Mg5 Pd6 Pt1 (Immm)
functional: DFT (r2SCAN)
elastic constant (C11): 182 GPa
elastic constant (C12): 107 GPa
elastic constant (C13): 83.3 GPa
elastic constant (C22): 139 GPa
elastic constant (C23): 110 GPa
elastic constant (C33): 169 GPa

Co1 Ir1 La1 Sn2 (P4/nmm)
functional: DFT (r2SCAN)
volume: 21.1 Å³ per atom

La9CSb5O4 (P4/n)
functional: r²SCAN+rVV10
states at the Fermi level: 0.11 per eV per atom

Al4 Mg2 O18 Si5 (P1)
functional: r²SCAN with spin–orbit coupling
valence spin splitting: 0.00 meV
conduction spin splitting: 0.00 meV

Al1 O6 Ti1 U1 (P-31c)
functional: r²SCAN+U
electron density of states mass: 4.9 m_e
effective density of conduction states at 300 K: 2.8e+20 per cm³
distance to the next conduction band of its spin: 0.14 eV
hole mass: 24 m_e
hole density of states mass: 12 m_e
effective density of valence states at 300 K: 1.1e+21 per cm³

As4 Pd2 Sr3 (C2/m)
functional: DFT (r2SCAN)
formation energy: -1.05 eV per atom

TiRhSn (Cm)
functional: DFT (r2SCAN)
elastic constant (C46): -1.1 GPa

Bi2 S8 Sn3 (C2/m)
functional: r²SCAN+rVV10 shifted to the HSE06 gap
computed onset above band gap: 0.53 eV
onset of direct absorption at 10 per μm: 1.70 eV
direct absorption at 589 nm: 13 per μm
efficiency of an ideal solar cell 0.5 μm thick by direct absorption: 10.9 %

Nd2GeCl2 (P-3m1)
functional: r²SCAN+rVV10 shifted to the HSE06 gap
refractive index at long wavelengths: 3.57
electronic permittivity: 12.7
refractive index at 589 nm: 1.94
birefringence at long wavelengths: 1.135
birefringence at 589 nm: 1.756
onset of direct absorption at 1 per μm: 0.79 eV

C7H7CuNO6 (C2/c)
functional: r²SCAN+rVV10
mean Bader charge (N): -1.31 e
mean Bader charge (H): 0.43 e
mean Bader charge (Cu): 1.26 e
mean Bader charge (C): 0.64 e
mean Bader charge (O): -1.25 e

Mg1 O8 Pt3 (R-3m)
functional: r²SCAN+rVV10
permittivity at 633 nm (ε1): 4.6
permittivity at 633 nm (ε2): 2.1

Ga2 Ge1 S24 V12 (Imm2)
functional: DFT (r2SCAN)
mean Bader basin volume (Ga): 12.7 Å³
mean Bader basin volume (Ge): 13.6 Å³
mean Bader basin volume (V): 9.3 Å³
mean Bader basin volume (S): 22.5 Å³

C1 Hf1 Sn1 Ti2 (P4/mmm)
functional: DFT (r2SCAN)
reflectance (450 nm): 42 %
reflectance (550 nm): 49 %
reflectance (633 nm): 46 %
reflectance (650 nm): 45 %

Al1 Ge4 Ni2 Y4 (C2/m)
functional: DFT (r2SCAN)
volume: 19.3 Å³ per atom

Co2 Pa1 Zr1 (Amm2)
functional: DFT (r2SCAN)
electrons per atom (filled shells, Pa 6d): 3.5
band centre from the Fermi level (filled shells, Pa 6d): -2.76 eV
electrons per atom (filled shells, Pa 5f): 1.7
band centre from the Fermi level (filled shells, Pa 5f): -1.53 eV
electrons per atom (filled shells, Zr 4d): 2.9
band centre from the Fermi level (filled shells, Zr 4d): -2.15 eV

Al1 Ni1 Pt1 Sc1 (F-43m)
functional: DFT (r2SCAN)
states at Fermi level with spin-orbit coupling: 0.32 per eV per atom
cohesive energy with spin-orbit coupling: 5.25 eV/atom